Calculated properties

LiGe₂O₂(AsO₄) (C2/c) was studied in r2SCAN, where its computed smallest direct gap equals 3.75 eV.
C25H24AgN8O3P (P1) was studied in r2SCAN+rVV10, where its electron effective mass equals 13.00 m_e.
Within r2SCAN, Sr₂AlRuO₆ (R3̄m) is found to have a hole effective mass mh* in the (001) plane of 3.5 m_e and a c-axis hole effective mass of 8.3 m_e.
Within r2SCAN, Mg₂ZnRuO₆ (R3) is found to have a main component Vzz of the EFG tensor at Zn of 4.42 ×10²¹ V/m², an asymmetry parameter of the electric field gradient at Zn of 0.00, a magnitude of CQ(Zn) of 13.0 MHz, a highest pure quadrupole resonance frequency of zinc of 3.91 MHz, a main component Vzz of the EFG tensor at Ru of 6.71 ×10²¹ V/m² and an asymmetry parameter of the electric field gradient at Ru of 0.00.
Within r2SCAN+rVV10, Rb₆AtCl₅ (C2/m) is found to have a minimum Rb–Cl interatomic distance of 3.16 Å and a minimum Rb–At interatomic distance of 3.56 Å.
Within GW (G0W0@r2SCAN), ordered CaSe₀.₈S₀.₂ (Immm) is found to have a computed energy gap of 4.0 eV.
Rb₃Pm₂HoSe₆ (C2/m) was studied in r2SCAN+rVV10 (remark: 4f levels left out), where its energy above the convex hull equals 2 meV atom⁻¹ and its calculated density equals 5.28 g/cm^3.
Within r2SCAN+rVV10, YScSe₃ (C2/m) is found to have an elastic stiffness constant C11 of 97.8 GPa, an elastic stiffness constant C12 of 26.0 GPa, an elastic stiffness constant C13 of 26.4 GPa, an elastic stiffness constant C22 of 102 GPa, an elastic stiffness constant C23 of 33.1 GPa and an elastic stiffness constant C33 of 87.8 GPa.
Tl₂HgCl₃F (Immm) was studied in r2SCAN+rVV10, where its valence-band separation Ev1 − Ev2 equals 0.19 eV.
Within r2SCAN+rVV10 shifted to the HSE06 gap, ZnGe₂Cl₆ (C2/c) is found to have a n(589 nm) at 56° from c of 2.02, a real part of the refractive index for E ∥ b at 589 nm of 2.02 and a real part of the refractive index at 589 nm with the electric field 23° off the a axis of 2.08.
Ag₃PTe₄ (Pmn2₁) was studied in r2SCAN+rVV10, where its minimum P–Te interatomic distance equals 2.47 Å and its minimum Ag–Te interatomic distance equals 2.73 Å.
Within r2SCAN, RbTcF6 (R-3m) is found to have an effective density of states in the valence band at 300 K of 3.5e+20 per cm³, an E(VB) − E(VB−1) in the spin channel of the valence-band maximum of 0.05 eV and a separation of the valence-band edges of the two spin channels of 2.42 eV.